With r2SCAN+D3(BJ), we obtain for monoclinic TiZrSeO$_5$ in Pm a net magnetization of 0.01 μ_B/atom. Calculations on the (111) surface of MnSb2 in Pa-3 (7.5 Å film) with DFT (PBEsol) yield a net magnetization of 1.02 μ_B/atom.